Computed values

A C atom (in C4H12NSi; bonded to 3 H and C; one of 2 alike) of the adsorbed product of the step O-H* + SiH2(NEt2)2 → O-SiH2(NEt2)* + HNEt2 on SiO2 (amorphous, 4.1 surface OH per nm²) (coverage 0.69 per nm²) was studied in HSE06 ΔSCF on r2SCAN+rVV10 geometries (remark: not checked against measurements; one small patch, and a learned potential made the glass; the surface is metastable, as it has a lower form; the product may have lower forms), where its core-level C 1s binding-energy shift (relative to C bonded to 3 H and C in gaseous SiH2(NEt2)2) equals -0.03 eV.
Within HSE06 on r2SCAN+rVV10 geometries, α-PbO2-type TiO2 with 1 In for Ti and 1 Cl for O in 8 formula units (lowest arrangement found, stress-free, space group P1) (remark: not checked against measurements; the α-PbO2-type cell's phonons weren't tested) is found to have a calculated E_gap of 4.11 eV.